DFT results

According to AM05, silver titanium fluoride (Ag2TiF6) [P-31m, #162] has a formation enthalpy of -2.38 eV per atom.